Simulation summary

formula	space group	case	theory	result
cubic GaV6Sb	Pm-3	lattice parameters set to V6SnSb values	r2SCAN	mean nearest-neighbour distance 2.484 Å; average distance from the Ga site to its 12 nearest neighbors 2.736 Å
monoclinic Sr3NF3	P2_1/m	lattice parameters set to Ba3NF3 values	HSE06	mean nearest-neighbour distance 2.495 Å; average first-shell bond length around the Sr site 2.734 Å
orthorhombic CuSr2S3	Immm	lattice parameters set to Ba2CuS3 values	r2SCAN	mean nearest-neighbour distance 2.606 Å; average distance from the Sr site to its 7 nearest neighbors 3.195 Å
orthorhombic SnSi3O8	Cmmm	lattice parameters set to GeSi3O8 values	r2SCAN	mean nearest-neighbour distance 1.765 Å; average distance from the Sn site to its 6 nearest neighbors 1.951 Å
WRu3	Cmmm	on the lattice of WMo3	r2SCAN	mean nearest-neighbour distance 2.716 Å; average distance from the Ru site to its 8 nearest neighbors 2.737 Å
rhombohedral SnSb2Te4	R-3m	ε = -1.5% along [1-100], all other strain components zero	r2SCAN+rVV10	mean nearest-neighbour distance 3.034 Å; shortest Sn nearest-neighbour distance 3.109 Å; maximum distance from Sn to its first-shell neighbors 3.121 Å
hexagonal zirconium disulfide	P6_3mc	-4.5% (0001) biaxial strain, out-of-plane dimension fixed	HSE06+D3	mean nearest-neighbour distance 2.520 Å; shortest S nearest-neighbour distance 2.520 Å; maximum distance from S to its first-shell neighbors 2.521 Å
TiBC	P63/mmc	on the lattice of ScBC	r2SCAN	mean nearest-neighbour distance 1.947 Å; average distance from the Ti site to its 12 nearest neighbors 2.483 Å
tetragonal AlAg2LaMg	I-4m2	lattice parameters set to MgLaCu2Al values	PBEsol	mean nearest-neighbour distance 2.690 Å; average distance from the Ag site to its 5 nearest neighbors 2.567 Å
monoclinic Bi4S4I3Cl	Cm	lattice parameters set to Bi4Se4I3Cl values	r2SCAN+D3(BJ)	mean nearest-neighbour distance 2.885 Å; average distance from the S site to its 3 nearest neighbors 2.754 Å
In2H2IBr3	P3m1	on the lattice of Sc2H2IBr3	r2SCAN+D3(BJ)	mean nearest-neighbour distance 2.510 Å; average distance from the In site to its 3 nearest neighbors 2.105 Å
orthorhombic AlGa2InAs4	Pmm2	+1.6% (001) biaxial strain, out-of-plane dimension fixed	HSE06	mean nearest-neighbour distance 2.515 Å; shortest As nearest-neighbour distance 2.490 Å; maximum distance from As to its first-shell neighbors 2.635 Å
LuAs2O4Cl	P4/mmm	on the lattice of LuSb2O4Cl	HSE06	mean nearest-neighbour distance 2.264 Å; average distance from the As site to its 4 nearest neighbors 2.068 Å
tetragonal LuNaO2	I4_1/amd	lattice parameters set to NaYO2 values	r2SCAN	mean nearest-neighbour distance 2.268 Å; average distance from the Lu site to its 6 nearest neighbors 2.296 Å
monoclinic lead chloride	P2_1/m	+1.5% (100) biaxial strain, out-of-plane dimension fixed	HSE06	mean nearest-neighbour distance 2.892 Å; shortest Pb nearest-neighbour distance 2.886 Å; maximum distance from Pb to its first-shell neighbors 3.147 Å
rhombohedral Tl2SrO2	R-3m	lattice parameters set to CaTl2O2 values	r2SCAN+D3(BJ)	mean nearest-neighbour distance 2.498 Å; average distance from the Sr site to its 6 nearest neighbors 2.474 Å
orthorhombic silver aluminate	Pna2_1	sheared by +3.6% between the [001] and [010] axes	r2SCAN	mean nearest-neighbour distance 1.904 Å; shortest Ag nearest-neighbour distance 2.329 Å; maximum distance from Ag to its first-shell neighbors 2.504 Å
orthorhombic V2TiSb	Ama2	lattice parameters set to TiNb2Sb values	r2SCAN	mean nearest-neighbour distance 2.698 Å; average distance from the V site to its 14 nearest neighbors 3.051 Å
orthorhombic CuCo2Y2	Immm	lattice parameters set to Y2Ir2Cu values	PBEsol	mean nearest-neighbour distance 2.605 Å; average distance from the Co site to its 10 nearest neighbors 2.842 Å
cubic TaAlCa2O6	Fm-3m	lattice parameters set to Sr2AlTaO6 values	HSE06	mean nearest-neighbour distance 2.088 Å; average distance from the Ca site to its 12 nearest neighbors 2.752 Å
trigonal ZrCdSeO6	P312	lattice parameters set to CdTiSeO6 values	HSE06	mean nearest-neighbour distance 1.855 Å; average distance from the Zr site to its 6 nearest neighbors 2.039 Å
Hf2W3Mn	R-3m	on the lattice of Hf2Cr3Mn	r2SCAN	mean nearest-neighbour distance 2.619 Å; average distance from the W site to its 6 nearest neighbors 2.481 Å
InVO4	Cmcm	+0.75% shear strain between [010] and [001]	HSE06	mean nearest-neighbour distance 1.766 Å; shortest O nearest-neighbour distance 1.642 Å; maximum distance from O to its first-shell neighbors 1.766 Å
monoclinic AlInSc2N4	Pm	ε = +2% along [010], all other strain components zero	r2SCAN	mean nearest-neighbour distance 2.013 Å; shortest N nearest-neighbour distance 1.890 Å; maximum distance from N to its first-shell neighbors 2.222 Å